Simulation summary

compound  system  functional  remark  Ec,int from the path's maximum slope, forward direction [MV/cm]  Ec,int from the path's maximum slope, backward direction [MV/cm]
wurtzite-type GaN doped with zinc on 2.08% of the cation sites and oxygen on 2.08% of the anion sites  zero stress, one Ga₄₇ZnN₄₇O SQS supercell, coherent switching path through the planar layered-hexagonal structure  r²SCAN  the same calculation in r2SCAN+rVV10 missed its lab check; real films switch at far lower fields  38.4  38.4
Pca21-phase Hf₀.₅Zr₀.₅O₂ doped with 3.12% Gd and 3.12% Sc (cation-site basis) and containing 1.56% compensating O vacancies (O-site basis)  fully relaxed at zero stress, one Hf₁₅Zr₁₅GdScO₆₃ special quasirandom structure, uniform switching path that exchanges the polar and spacer layers  r2SCAN+rVV10  this method missed its lab check; another path to the same state is lower; real films switch at far lower fields  16.2  13.4
polar orthorhombic (Pca21) Hf0.5Zr0.5O2 with Ga on 3.12% of the cation sites, Sc on 3.12% of the cation sites and compensating vacancies on 1.56% of the O sites  stress-free, one quasi-random Hf15Zr15GaScO63 cell, uniform polarization reversal with oxygen crossing the cation planes, through Pbcm  r²SCAN  the same calculation in r2SCAN+rVV10 missed its lab check; real films switch at far lower fields  15.8  15.9
polar orthorhombic (Pca21) ZrO₂  (111) film, +2% biaxial strain, homogeneous switching via Pbcm with O crossing the cation planes  r²SCAN  the same calculation in r2SCAN+rVV10 missed its lab check; real films switch at far lower fields  15.1  15.2